BiSc2As (P63/mmc) by DFT-r2SCAN → mean Bader basin volume V_Bader of Sc 11.9 Å3, mean Bader basin volume V_Bader of Bi 38.7 Å3, mean Bader basin volume V_Bader of As 32.4 Å3
Sn2Ag2Ca (C2/m) by DFT-r2SCAN → mean Bader basin volume V_Bader of Ca 16.2 Å3, mean Bader basin volume V_Bader of Ag 23.3 Å3, mean Bader basin volume V_Bader of Sn 29.8 Å3
ordered Mg2.5Zn0.5Pd (Pbam) by DFT-r2SCAN → mean Bader basin volume V_Bader of Mg 6.6 Å3, mean Bader basin volume V_Bader of Pd 37.3 Å3, mean Bader basin volume V_Bader of Zn 31.1 Å3
ZrPdSn (F-43m) by DFT-r2SCAN → mean Bader basin volume V_Bader of Zr 15.5 Å3, mean Bader basin volume V_Bader of Pd 23.3 Å3, mean Bader basin volume V_Bader of Sn 25.4 Å3
Mn2V6Ti (C2/m) by DFT-r2SCAN → mean Bader basin volume V_Bader of Ti 10.3 Å3, mean Bader basin volume V_Bader of V 12.4 Å3, mean Bader basin volume V_Bader of Mn 15.5 Å3
FeTa2Si2 (C2/m) by DFT-r2SCAN → mean Bader basin volume V_Bader of Ta 14.4 Å3, mean Bader basin volume V_Bader of Fe 12.3 Å3, mean Bader basin volume V_Bader of Si 14.5 Å3
AlZr6C4 (Cmcm) by DFT-r2SCAN → mean Bader basin volume V_Bader of Zr 13.9 Å3, mean Bader basin volume V_Bader of Al 25.4 Å3, mean Bader basin volume V_Bader of C 15.1 Å3
Rh2RuTi3 (P4/mmm) by DFT-r2SCAN → mean Bader basin volume V_Bader of Ti 9.4 Å3, mean Bader basin volume V_Bader of Ru 19.9 Å3, mean Bader basin volume V_Bader of Rh 19.8 Å3
HfInBa2O6 (Fm-3m) by DFT-r2SCAN → mean Bader basin volume V_Bader of Ba 22.8 Å3, mean Bader basin volume V_Bader of In 11.0 Å3, mean Bader basin volume V_Bader of Hf 9.7 Å3, mean Bader basin volume V_Bader of O 13.9 Å3
IrNi2Ba2 (R-3m) by r²SCAN+rVV10 → mean Bader basin volume V_Bader of Ba 40.5 Å3, mean Bader basin volume V_Bader of Ni 14.8 Å3, mean Bader basin volume V_Bader of Ir 25.0 Å3
Sm3Ir4Sn13 (Pm-3n) by DFT-r2SCAN → mean Bader basin volume V_Bader of Sm 19.6 Å3, mean Bader basin volume V_Bader of Ir 23.7 Å3, mean Bader basin volume V_Bader of Sn 23.6 Å3
TlPdS2O8 (P-1) by DFT-r2SCAN → mean Bader basin volume V_Bader of Tl 30.2 Å3, mean Bader basin volume V_Bader of Pd 12.4 Å3, mean Bader basin volume V_Bader of S 3.6 Å3, mean Bader basin volume V_Bader of O 14.6 Å3
CsNa2Cu3As2 (R-3m) by DFT-r2SCAN → mean Bader basin volume V_Bader of Cs 40.8 Å3, mean Bader basin volume V_Bader of Na 10.6 Å3, mean Bader basin volume V_Bader of Cu 18.4 Å3, mean Bader basin volume V_Bader of As 38.1 Å3
PaMg2Rb3Se6 (C2/m) by r²SCAN+rVV10 → mean Bader basin volume V_Bader of Rb 27.6 Å3, mean Bader basin volume V_Bader of Mg 6.4 Å3, mean Bader basin volume V_Bader of Pa 19.9 Å3, mean Bader basin volume V_Bader of Se 37.5 Å3
YCuBN (P4/nmm) by DFT-r2SCAN → mean Bader basin volume V_Bader of Y 12.9 Å3, mean Bader basin volume V_Bader of Cu 12.2 Å3, mean Bader basin volume V_Bader of B 7.6 Å3, mean Bader basin volume V_Bader of N 14.4 Å3
KIrO3 (Pn-3) by DFT-r2SCAN → mean Bader basin volume V_Bader of K 19.0 Å3, mean Bader basin volume V_Bader of Ir 11.2 Å3, mean Bader basin volume V_Bader of O 12.8 Å3